First-principles data

## w-Al₀.₆₇Sc₀.₃₃N(0001) capacitor (Mo(110) electrodes, shorted, V = 0), 8 cation planes thick, ordered alloy with zigzag chains of the rarer cation, bcc Mo strained to fit the film, abrupt single-domain model, polarized from bottom to top, with one N vacancy in the layer of cation plane 6 from the bottom, one per 83 Å², neutral cell
PBEsol on r²SCAN+rVV10 geometries results
remark: not checked against measurements
E_f(vacancy) (vs. N₂ at 0 K, uncorrected): 4.17 eV

## zero-bias junction of w-AlN(0001) with Ni-terminated NiSi₂(001) on both sides, 8 cation planes thick, fluorite-type NiSi2 strained to fit the film, abrupt single-domain model, polarized from bottom to top, with one N vacancy in the outermost layer at the top interface, one per 75 Å², neutral cell
LDA on r²SCAN+rVV10 geometries results
remark: not checked against measurements; an electrode reconstructed
E_f(vacancy) (vs. N₂ at 0 K, uncorrected): 3.61 eV

## ferroelectric Pca2_1 HfO₂(111) film sandwiched between Ru(0001) electrodes under short-circuit conditions, 6 cation planes thick, hcp Ru strained to fit the film, abrupt single-domain model, polarization counted from cubic fluorite, polarized from bottom to top, with one O vacancy just under cation plane 3 from the bottom (by its place in the cubic fluorite), on a site that is threefold in the bulk, one per 45 Å², neutral cell
LDA on r²SCAN+rVV10 geometries results
remark: not checked against measurements
E_f(vacancy) (vs. O₂ at 0 K, uncorrected): 6.72 eV

## a shorted capacitor of wurtzite AlN (0001) between W(110) electrodes, 8 cation planes thick, bcc W strained to fit the film, abrupt single-domain model, polarized from bottom to top, with one N vacancy in the layer of cation plane 4 from the bottom, one per 42 Å², neutral cell
PBEsol with a finer k-mesh on r²SCAN+rVV10 geometries results
remark: not checked against measurements
E_f(vacancy) (vs. N₂ at 0 K, uncorrected): 5.40 eV

## slab of Pca2_1 Hf₀.₅Zr₀.₅O₂(111) in contact on both sides with the (111) surface of short-circuited platinum electrodes, 6 cation planes thick, ordered alloy, fcc Pt strained to fit the film, abrupt single-domain model, polarization counted from cubic fluorite, polarized from bottom to top, with one O vacancy just under cation plane 6 from the bottom (by its place in the cubic fluorite), on a site that is threefold in the bulk, one per 45 Å², neutral cell
PBEsol on r²SCAN+rVV10 geometries results
remark: not checked against measurements; an electrode reconstructed; the vacancy moved to another sort of site, and these values are for that one
E_f(vacancy) (vs. O₂ at 0 K, uncorrected): 2.60 eV